Simulation summary

formula & case & theory & remark & interfacial O–Cu contact density (O in the film, Cu in the electrode) [per nm²] & min. contact length (film O to electrode Cu) [Å] & average length of interfacial contacts between O atoms of the film and Cu atoms of the electrode [Å] & interfacial Hf–Cu contact density (Hf in the film, Cu in the electrode) [per nm²] & min. contact length (film Hf to electrode Cu) [Å] & average length of interfacial contacts between Hf atoms of the film and Cu atoms of the electrode [Å] \\
\hline
Cu(111)/Pca2_1-Hf$_{0.5}$Zr$_{0.5}$O$_2$(111)/Cu(111) junction in short circuit & 6 cation planes thick, ordered alloy, fcc Cu strained to fit the film, abrupt single-domain model, polarization counted from cubic fluorite, at the interface that the polarization points toward & r2SCAN+rVV10 & not checked against measurements; the electrode is strained by up to 5.7% & 6.6 & 2.01 & 2.09 & 15.5 & 2.89 & 3.25 \\